Calculations on Ni5Zr in Cmmm (+1.6% axial strain in the [010] direction) with r2SCAN yield a calculated band gap of 0.00 eV. Experiment gives unstrained Ni5Zr (AuBe5 type, F-43m) a band gap of 0 eV (a metal, no gap).
With PET-OMat-S (machine-learned potential), we obtain for Co4Ge2Ni3 in P-3m1 an atomic volume of 11.4 Å³ per atom.
Calculations on zinc-blende GaN in F-43m (+1.5% axial strain in the [111] direction) with PBEsol yield a lowest q = 0 optical phonon frequency ν_opt (minus sign if imaginary) of 521.1 cm^-1, a lattice thermal conductivity (κxx + κyy + κzz)/3 at room temperature of 193.9 W/m·K, a κ_lat ⊥ c at room temperature of 196.6 W/m·K, a c-axis lattice thermal conductivity at room temperature of 188.6 W/m·K and an isotopically pure lattice thermal conductivity κ_pure at room temperature, averaged over x, y and z of 269.8 W/m·K. Experiment gives GaN (P63mc) a thermal conductivity of 2 W/(cm K) (single crystal, 1e+18 carriers per cm³, in the basal plane, 298 K, n-type, laser flash). Experiment gives unstrained GaN (P63mc) a thermal conductivity of 200 W/(m K) (along c). Experiment gives unstrained GaN (phase not stated) a thermal conductivity of 2.3 W/(cm K) (single crystal, approximate value, dislocation density below mid 10^6).
With MACE-MPA-0 (machine-learned potential), we obtain for Cu2Rh in P-62m an atomic volume of 13.2 Å³ per atom.